Simulation summary

| Crystal | Space group | Case | Theory | Remark | Result | experiment |
|---|---|---|---|---|---|---|
| AlGaScN3 | P3m1 | - | r²SCAN+rVV10 | - | hole eff. mass (directional harmonic avg.) 0.698 m0 | - |
| rock-salt caesium fluoride | - | pressure: 6 GPa | PBEsol | - | hole eff. mass (directional harmonic avg.) 1.399 m0 | - |
| sphalerite (zinc monosulfide) | - | uniaxially strained by +1.5% along [001] | LDA | - | hole eff. mass (directional harmonic avg.) 0.367 m0; elastic strain energy 0.733 meV per atom; uniaxial stress (tension positive) 0.986 GPa | unstrained ZnS (zincblende, F-43m): hole mass 0.59 m_e (300 K) |
| AlInN2 | R-3m | - | PBEsol | doubtful | hole eff. mass (directional harmonic avg.) 0.699 m0 | - |
| NaNCO | R3m | - | SCAN | - | hole eff. mass (directional harmonic avg.) 2.282 m0 | - |
| cristobalite-like boron orthophosphate | - | +1.5% biaxial strain in (001), no Poisson relaxation | optB86b-vdW | doubtful | hole eff. mass (directional harmonic avg.) 3.725 m0 | - |
| Al2AsSb | P-4m2 | +0.75% (001) biaxial strain | r²SCAN | - | hole eff. mass (directional harmonic avg.) 0.220 m0; elastic strain energy 0.895 meV per atom; direction-averaged in-plane stress σ_ip (positive for tension) 0.749 GPa | - |
| TaNaN2 | R-3m | - | r²SCAN | doubtful | hole eff. mass (directional harmonic avg.) 0.362 m0 | - |
| zinc monoxide | - | +0.75% (0001) biaxial strain | PBE | - | hole eff. mass (directional harmonic avg.) 0.400 m0; elastic strain energy 0.812 meV per atom; direction-averaged in-plane stress σ_ip (positive for tension) 1.523 GPa | unstrained ZnO (wurtzite, P63mc): hole mass 0.59 m_e (single value) |
| delafossite silver indium oxide | R-3m | - | PBE | doubtful: the gap is so narrow that the bands may be inverted | hole eff. mass (directional harmonic avg.) 0.970 m0 | - |
| AlGa2InP4 | P-4m2 | - | GLLB-SC | - | hole eff. mass (directional harmonic avg.) 0.278 m0 | - |
| Ruddlesden-Popper dibarium stannate | I4/mmm | uniaxially strained by +0.8% along [001] | optB88-vdW | doubtful | hole eff. mass (directional harmonic avg.) 1.368 m0 | - |
| cadmium(II) telluride | - | pressure: 2 GPa | LDA | - | hole eff. mass (directional harmonic avg.) 0.141 m0 | CdTe (zincblende, F-43m) at ambient pressure: hole mass 0.63 m_e (300 K) |
| tetragonal rutile tin(IV) oxide | - | - | PBE | - | hole eff. mass (directional harmonic avg.) 1.507 m0 | - |
| antifluorite Rb2Se | Fm-3m | at 0.5 GPa | PBE+D3 | doubtful | hole eff. mass (directional harmonic avg.) 2.288 m0 | - |
| wurtzite magnesium selenide | - | - | MS2 | - | hole eff. mass (directional harmonic avg.) 0.641 m0 | - |
| GaIn3P4 | P-43m | - | LAK | - | hole eff. mass (directional harmonic avg.) 0.225 m0; InP–GaP mixing energy (F-43m endmembers as reference) 19.97 meV per atom | - |
| cubic ceric oxide | - | - | LAK | - | hole eff. mass (directional harmonic avg.) 1.494 m0 | - |
| GaYN2 | P-4m2 | -0.75% (110) biaxial strain | PBEsol | - | hole eff. mass (directional harmonic avg.) 1.370 m0; isotropic shear modulus μ (Hill approximation) 32.32 GPa; aggregate Young's modulus Y (VRH) 90.03 GPa; elastic strain energy 0.618 meV per atom; direction-averaged in-plane stress σ_ip (positive for tension) -0.897 GPa | - |
| AlB2N3 | I-4m2 | - | PBEsol | doubtful | hole eff. mass (directional harmonic avg.) 0.785 m0 | - |
| InNaS2 | R-3m | - | TASK | - | hole eff. mass (directional harmonic avg.) 0.813 m0 | - |
| InScN2 | R3m | pressure: 2.5 GPa | LDA | - | hole eff. mass (directional harmonic avg.) 0.932 m0 | - |
| baria | Fm-3m | lattice fixed to that of SrO | PBEsol | - | hole eff. mass (directional harmonic avg.) 0.739 m0 | - |
| dilithium cyanamide | I4/mmm | -1.5% (001) biaxial strain | PBEsol | - | hole eff. mass (directional harmonic avg.) 1.087 m0; isotropic shear modulus μ (Hill approximation) 15.39 GPa; aggregate Young's modulus Y (VRH) 42.27 GPa; C11 65.90 GPa; C12 35.55 GPa | - |
| wurtzite AlN | P63mc | -3% uniaxial strain along [1-100] | r²SCAN+D3(BJ) | - | hole eff. mass (directional harmonic avg.) 0.980 m0 | - |
| AlScIn2N4 | I-4m2 | - | r²SCAN | - | hole eff. mass (directional harmonic avg.) 0.839 m0 | - |
| fluorite calcium difluoride | - | -3% (001) biaxial strain | PBEsol | - | hole eff. mass (directional harmonic avg.) 1.812 m0; elastic strain energy 15.98 meV per atom; direction-averaged in-plane stress σ_ip (positive for tension) -6.100 GPa | - |
| AlGaP2 | R3m | lattice fixed to that of GaAlAs2 | PBE+D3(BJ) | - | hole eff. mass (directional harmonic avg.) 0.208 m0 | - |
| InGaP2 | P3m1 | - | PBEsol | - | hole eff. mass (directional harmonic avg.) 0.190 m0; isotropic shear modulus μ (Hill approximation) 39.28 GPa; aggregate Young's modulus Y (VRH) 100.0 GPa; C11 127.3 GPa; C12 48.95 GPa | - |
| vacancy-ordered double perovskite cesium chlorostannate | - | pressure: 1.5 GPa | GLLB-SC | doubtful | hole eff. mass (directional harmonic avg.) 1.631 m0 | - |
| B3 aluminum monophosphide | - | -0.5% (001) biaxial strain | PBE | - | hole eff. mass (directional harmonic avg.) 0.354 m0 | - |
| c-boron nitride | - | +2% biaxial strain in (001), no Poisson relaxation | RPBE | - | hole eff. mass (directional harmonic avg.) 0.522 m0; elastic strain energy 13.84 meV per atom; direction-averaged in-plane stress σ_ip (positive for tension) 17.47 GPa | - |